Calculated properties

Crystal; Symmetry; System; Functional; Remark; Surface formation energy [J/m2]
CoCu2Al8 (001) surface; C2/m, #12; 9.9 Å thick film; DFT-HSE06; doubtful: it includes the strain energy of another functional's geometry; 1.04
magnesium metatitanate (MgTiO3); P-1, #2; (100) face, 10.0 Å thick film; DFT-PBEsol; -; 0.82
Sr3Pd2Sn3 (010) surface; C2/m, #12; 4.7 Å thick film; HSE12s; doubtful: it includes the strain energy of another functional's geometry; 0.90
OsSbTe (100) surface; P21/c, #14; 12.1 Å thick film; PET-OMat-S (machine-learned potential); -; 1.05
IrPt8 (100) surface; I4/mmm, #139; 8.3 Å thick film; optB88-vdW; -; 2.28
In4AlP3Sb2 (100) surface; I-4m2, #119; 8.6 Å thick film; DFT-r2SCAN; -; 0.60
WInO4 (010) surface; Cmmm, #65; 14.1 Å thick film; DFT-HSE06; doubtful: it includes the strain energy of another functional's geometry; 0.78
MgZn2Te3 (100) surface; I-4m2, #119; 8.7 Å thick film; MACE-MPA-0+D3(BJ) (machine-learned potential); -; 0.41
TiNbMo4; Cmmm; (010) surface, 14.3 Å film; PET-OMat-S (machine-learned potential); -; 3.59
Hg2Zn3S4Se; I-4m2; (100) surface, 5.9 Å film; r2SCAN+D3(BJ)-ATM+SOC; doubtful: it includes the strain energy of another functional's geometry; 0.53
Ag2HgSiSe3Te (010) surface; Cm, #8; 8.3 Å thick film; DFT-HSE06; -; 0.20
AgCu9; Cmmm; (100) surface, 3.6 Å film; r2SCAN+SOC; doubtful: it includes the strain energy of another functional's geometry; 1.60
Y2RuIn3 (10-10) surface; P63/mmc, #194; 15.0 Å thick film; DFT-r2SCAN; -; 1.05
SrY4Se5 (110) surface; C2/m, #12; 7.7 Å thick film; DFT-r2SCAN; -; 0.95
TiCo3; I4/mmm; (100) surface, 7.1 Å film; DFT-PBEsol; -; 2.78
KNa2Sb (110) surface; Fm-3m, #225; 5.4 Å thick film; HISS; doubtful: it includes the strain energy of another functional's geometry; 0.30
LaRh4Sn6 (001) surface; I-42m, #121; 9.6 Å thick film; PET-OMat-S (machine-learned potential); -; 0.93
NiCuAl4 (10-10) surface; P-3m1, #164; 4.9 Å thick film; MACE-MPA-0 (machine-learned potential); -; 1.05
VNi3 (100) surface; Pmmn, #59; 8.1 Å thick film; DFT (LDA); doubtful: it includes the strain energy of another functional's geometry; 2.70
Zn3S2Te; Imm2; (010) surface, 11.9 Å film; DFT-r2SCAN; -; 0.54
Ga3As2Sb (10-10) surface; P31m, #157; 18.5 Å thick film; DFT-PBEsol; -; 0.52
double perovskite MgLa2PtO6 (010) surface; -; 5.6 Å thick film; DFT-PBEsol; -; 1.50
MgHg3SeTe3 (11-20) surface; R3m, #160; 9.1 Å thick film; r2SCAN+D4; doubtful: it includes the strain energy of another functional's geometry; 0.26
CaPt2 (10-10) surface; P63/mmc, #194; 4.6 Å thick film; SevenNet-l3i5 (machine-learned potential); -; 1.07
SrRuSn3 (100) surface; I4mm, #107; 4.8 Å thick film; DFT-HSE06; doubtful: it includes the strain energy of another functional's geometry; 0.82
HfPtCuIn (110) surface; F-43m, #216; 4.6 Å thick film; HSEsol+SOC; doubtful: it includes the strain energy of another functional's geometry; 1.74
Hf3Si (100) surface; I4/mmm, #139; 4.1 Å thick film; PET-OMAD-S (machine-learned potential); -; 1.41
TeSe; P212121; (100) surface, 9.5 Å film; DFT-HSE06; doubtful: it includes the strain energy of another functional's geometry; 0.01
Zr3PtPd2Al3; P-62m; (10-10) surface, 11.9 Å film; PET-OMat-S (machine-learned potential); -; 1.73
Ti4Mo3 (0001) surface; R-3m, #166; 12.8 Å thick film; WC; doubtful: it includes the strain energy of another functional's geometry; 2.92
Sc3CuZn3Si2 (10-10) surface; P-62m, #189; 22.1 Å thick film; PET-OMat-S (machine-learned potential); -; 1.54
Zr2Ti2CrN5 (110) surface; I4mm, #107; 8.7 Å thick film; PET-OMat-S (machine-learned potential); not the ground state; 0.88